First-principles data

| crystal | system | theory | remark | short lattice constant of the pseudocubic cell [Å] | bpc (apc ≤ bpc ≤ cpc) [Å] | longest cell edge in the pseudocubic setting [Å] |
|---|---|---|---|---|---|---|
| t-phase ZrO2 (P42/nmc) with 3.12% Mg (cation-site basis) and 1.56% compensating O vacancies (O-site basis) | film constrained in plane to the (111) net of the polar phase, biaxially strained by -1%, own lowest-energy orientation, alloy modeled by one Zr31MgO63 SQS | DFT-PBEsol | not checked against measurements | 5.059 | 5.060 | 5.166 |